Computed values

GaCrTe3 (space group #160) by r²SCAN+rVV10 -> formation energy -0.41 eV atom⁻¹